First-principles data

With r2SCAN+SOC, we obtain for a (101)-oriented surface of HfSb2 [No. 140] (film thickness 4.5 Å) a vacuum work function of 4.55 eV. With r2SCAN, we obtain for the (0001) surface of Sc4Rh2Ga [R-3m] (7.3 Å film) a vacuum work function of 2.84 eV. Calculations on a (100)-oriented surface of Pd2ZnIn2 [No. 127] (film thickness 6.9 Å) with HSE06 yield a vacuum work function of 4.25 eV. With HSE06, we obtain for a (11-20)-oriented surface of La3ZnN [No. 167] (film thickness 10.6 Å) a vacuum work function of 2.15 eV. Calculations on a (110)-oriented surface of Co2CuAl2 [No. 139] (film thickness 4.0 Å) with r2SCAN (remark: doubtful) yield a vacuum work function of 4.52 eV. With HSEsol, we obtain for a (001)-oriented surface of TaPd2 [No. 139] (film thickness 12.5 Å) a vacuum work function of 5.37 eV. With vdW-DF-cx, we obtain for the (100) surface of Sc2O [I41/amd] (10.9 Å film) a vacuum work function of 1.75 eV. Calculations on a (110) film of FePd2Zn (approx. thickness 8 Å, Ag instead of the outermost Zn) with HSE06 yield a vacuum work function of 4.36 eV. With r2SCAN, we obtain for the (100) surface of CaZn2Sn2 [I4/mmm] (4.5 Å film) a vacuum work function of 3.85 eV. With WC, we obtain for a (10-11) film of MgAg3Ga3 (≈13-Å-thick layer with the outermost Ag substituted by Zn, indices in the ordered crystal's lattice basis) a vacuum work function of 4.05 eV. With v2-sregTM, we obtain for a (100)-oriented surface of WAg [No. 67] (film thickness 9.4 Å) a vacuum work function of 4.17 eV. Calculations on a (010) film of Ti5TaCo6 (thickness ≈ 12 Å, indexed as {110} in the underlying cubic cell, Ir substituted for the outermost Co) with PBEsol yield a vacuum work function of 4.40 eV. Calculations on a (010)-oriented surface of Ru3GaAl2 [No. 65] (film thickness 12.6 Å) with LDA yield a vacuum work function of 5.04 eV. With r2SCAN+SOC, we obtain for a (110)-oriented surface of TiTaMoAl [No. 99] (film thickness 4.6 Å) a vacuum work function of 4.93 eV. With vdW-DF2, we obtain for the (100) surface of MnNi5 [Cmmm] (5.2 Å film) a vacuum work function of 5.11 eV. Calculations on a (110)-oriented surface of TaCu2Zn3 [No. 123] (film thickness 6.0 Å) with HSE06 yield a vacuum work function of 4.38 eV. With rVV10, we obtain for the (110) surface of FeW3 [Fm-3m] (8.7 Å film) a vacuum work function of 5.05 eV. Calculations on a sheet of MnPtSe4 [No. 12] (thickness 1 layer) with sX-LDA (remark: not the ground state; doubtful) yield a vacuum work function of 5.77 eV. With HSEsol, we obtain for a (110)-oriented surface of CaZr4Zn5 [No. 123] (film thickness 9.5 Å) a vacuum work function of 3.92 eV. With r2SCAN+D3(BJ), we obtain for the (11-20) surface of VB3 [R-3m] (4.4 Å film) a vacuum work function of 4.84 eV. Calculations on a (001)-oriented surface of ordered Cd0.8Hg0.2O [No. 87] (film thickness 4.7 Å) with PBEsol+D3(BJ) (remark: doubtful) yield a vacuum work function of 5.15 eV. Calculations on a (11-20)-oriented surface of BaNiGe2 [No. 166] (film thickness 4.1 Å) with r2SCAN+rVV10 yield a vacuum work function of 3.01 eV. With HISS, we obtain for the (10-10) surface of Sc3Ir2Co [P-3m1] (7.7 Å film) (remark: doubtful) a vacuum work function of 3.29 eV. Calculations on a (100)-oriented surface of TaGa2Al [No. 139] (film thickness 11.4 Å) with HSE06 yield a vacuum work function of 4.29 eV.